Simulation summary

CdI2-type ZnI2 antiparallel bilayer on the sliding pathway from AbC AcB to AbC BaC, registry given bottom first, anions in caps
functional: HSE06-D3(BJ) on r²SCAN+rVV10 geometries
remark: not checked against measurements
Δ(V_vac,top − V_vac,bottom): -9.9 mV
switchable 2D polarization (half the absolute change in out-of-plane dipole moment per unit area): 0.044 pC/m

parallel bilayer of GaSe-type InTe sliding from AbbA BccB to AbbA CaaC stacking, registry given bottom first, anions in caps
functional: r²SCAN+rVV10
remark: not checked against measurements
Δ(V_vac,top − V_vac,bottom): 65.6 mV
switchable 2D polarization (half the absolute change in out-of-plane dipole moment per unit area): 0.290 pC/m
binding energy between the layers: 14.14 meV/Å²
interlayer sliding barrier: 22.06 meV per unit cell
areal sliding energy barrier: 1.379 meV/Å²
ideal interlayer shear strength: 282 MPa

bilayer of H-WSTe (S-W-Te from the bottom) sliding from AbA BcB to AbA CaC stacking, registry given bottom first, anions in caps
functional: HSE06-D3(BJ) on r²SCAN+rVV10 geometries
remark: not checked against measurements
Δ(V_vac,top − V_vac,bottom): 98.8 mV
switchable 2D polarization (half the absolute change in out-of-plane dipole moment per unit area): 0.437 pC/m

a bilayer of WSSe (S-W-Se from the bottom) on WSSe (Se-W-S from the bottom) sliding from AbA BcB to AbA CaC stacking, at -4% biaxial strain, sites lettered from the bottom, anions in capitals
functional: HSE06-D3(BJ) on r²SCAN+rVV10 geometries
remark: not checked against measurements
Δ(V_vac,top − V_vac,bottom): 93.7 mV
switchable 2D polarization (half the absolute change in out-of-plane dipole moment per unit area): 0.415 pC/m